First-principles data

At the HSE06 hybrid DFT level, brownmillerite C2A (at 4 GPa) shows a CBM effective mass of 0.47 m_e.